Simulation summary

formula & symmetry & theory & result \\
\hline
Y6Bi2Sb3Te & C2/m & r2SCAN+rVV10 & bulk modulus 64 GPa \\
Ba2CaMnO6 & C2/c & r2SCAN+U & net moment 0.5 μB/atom \\
La2AgZn2 & P4/mbm & r2SCAN & electrons per atom (filled shells, La 5d) 2.6; band centre from the Fermi level (filled shells, La 5d) -1.54 eV; electrons per atom (filled shells, La 4f) 0.2; band centre from the Fermi level (filled shells, La 4f) -1.06 eV; electrons per atom (filled shells, Ag 4d) 9.8; band centre from the Fermi level (filled shells, Ag 4d) -4.76 eV \\
RbRa4F10 & I4/mmm & r2SCAN & net spin moment (with spin-orbit coupling) 0.95 μB per formula unit \\
KTaMoO6 & P3 & r2SCAN & electron density of states mass 17 m_e; effective density of conduction states at 300 K 1.7e+21 per cm³; distance to the next conduction band 0.08 eV; hole mass 8.8 m_e; hole density of states mass 21 m_e; effective density of valence states at 300 K 2.4e+21 per cm³ \\
BaAs2Te2Se6 & P-1 & r2SCAN+rVV10 & electrons per atom (filled shells, Ba 5p) 6.0; band centre from the valence band top (filled shells, Ba 5p) -13.33 eV; electrons per atom (filled shells, As 4s) 1.9; band centre from the valence band top (filled shells, As 4s) -10.62 eV; electrons per atom (filled shells, As 4p) 2.8; electrons per atom (filled shells, Te 5s) 1.9 \\
erbium gallium garnet (Er3Ga5O12) & - & r2SCAN & field gradient Vzz (O) 5.68 ×10²¹ V/m²; field gradient's asymmetry (O) 0.66; quadrupole coupling size (O) 3.51 MHz; highest NQR line (O) 0.984 MHz \\
Ca2MgNi3As4 & P-4m2 & r2SCAN & mean Bader charge (Ca) 1.42 e; mean Bader charge (Mg) 1.60 e; mean Bader charge (Ni) -0.19 e; mean Bader charge (As) -0.97 e \\
LaZrNi8B2 & P6/mmm & r2SCAN & bulk modulus 176 GPa \\
C2H5ClN4 & P21/c & r2SCAN+rVV10 & hole mass (along b) 2.3 m_e; hole mass (at 19° from [101]) 6.6 m_e \\
NaBa3Eu3Si6O20 & Ama2 & r2SCAN & magnetisation 0.43 T \\
C6Te2F12 & P21/c & r2SCAN+rVV10 & electrons per atom (filled shells, F 2p) 5.1; band centre from the valence band top (filled shells, F 2p) -6.28 eV \\